Calculated properties

With r²SCAN, we obtain for a substitutional Mn impurity at the C site in hexagonal molybdenum monocarbide (P-6m2) a q_Bader(Mn) of -0.12 e, a magnetic moment on the Mn atom of 0 Bohr magnetons, a relaxation volume of 9.2 Å³, a d_min(Mn-C) of 2.10 Å and a d_min(Mn-Mo) of 2.22 Å.